DFT results

r2SCAN, calibrated run on ullmannite-type PdSbSe, element: Sb finished: isomer shift of ¹²¹Sb = -2.44 mm/s